Simulation summary

* Pt at the coincidence interface of Cu(111) with Si-terminated 3C-SiC(111), one solute atom per 0.72 nm², matched at 13:9 surface cells, rotated by 13.9°, SiC strained by -1.4% and -1.4%: r2SCAN meta-GGA (remark: not checked against measurements; an idealized interface, with no sites tried inside the SiC; the conductor would break within itself first; includes a transfer of charge that parted faces wouldn't have) free-surface segregation energy from a substitutional site in bulk Cu (negative if bound) (solute on the SiC fracture surface) -0.64 eV
* Mg at the Σ27 (115)[1-10] symmetric tilt grain boundary in fcc Cu, one solute atom per 1.00 nm²: r2SCAN meta-GGA (remark: not checked against measurements) free-surface segregation energy from a substitutional site in bulk Cu (negative if bound) (solute at its most stable site on either fracture surface) -0.83 eV